Computed values

1. Sn3SeTe2 [P-3m1], (10-10) surface, 7.6 Å film: PBE CBM depth below vacuum 4.09 eV
2. In$_{3}$Al$_{2}$As$_{2}$Sb$_{3}$ [Imm2, orthorhombic]: PBE+D3(BJ) (remark: doubtful: it includes the strain energy of another functional's geometry) formation energy per atom -0.12 eV atom⁻¹
3. epsilon-iron, (0001) slab, 21.1 Å slab: r²SCAN (remark: doubtful) work function φ 5.23 eV; vs experiment: Fe (Im-3m): work function = 4.7 eV (approximate value, photoelectric)
4. MgTiTa2O8 [P2], Nb substituting for Ta (6-fold site), 1 in 4: HSE06 calculated width of the largest electronic gap close to E$_{F}$ 4.298 eV, calculated energy separation between the highest filled and lowest empty states 4.298 eV
5. TiGeO4 [Cmmm]: r²SCAN (remark: doubtful: it includes the strain energy of another functional's geometry) formation energy per atom -2.58 eV atom⁻¹
6. Sc$_{2}$In$_{2}$AlGaN$_{6}$ [Cm, monoclinic]: PBEsol harmonic mean of the directional hole effective masses 0.744 m_e
7. BaSrZn$_{2}$O$_{2}$S$_{2}$ [Amm2, orthorhombic], (010) slab, 9.6 Å slab: PET-OMat-S (machine-learned potential) surface energy 0.63 J m-2
8. InBAsBi [R3m, rhombohedral], (11$\bar{2}$0) slab, 4.1 Å slab: PBE average nearest-neighbor distance 2.251 Å, film thickness t from the outermost nuclear positions 2.751 Å, closest atom–atom distance 2.003 Å